{"formula": "low-density amorphous InGaZnO4 (5.53 g/cm³)", "case": "O atom (neighbours Zn at 1.96 Å (which has 4 O), Zn at 2.05 Å (4 O), In at 2.19 Å (6 O), In at 2.51 Å (5 O); 3.38 Å from the defect) at an O vacancy (charge +1; the missing O was bonded to 3 In; nearest metals In at 1.9 Å, In at 2.0 Å, In at 2.6 Å, Ga at 2.9 Å and In at 3.1 Å)", "xc": "HSE06 on r2SCAN geometries", "remark": "a learned potential made the glass; this form is never the stable one in HSE06", "atomic s spin population ρs in the PAW sphere [electrons]": 0.008, "atomic p spin population (PAW sphere) [electrons]": 0.071}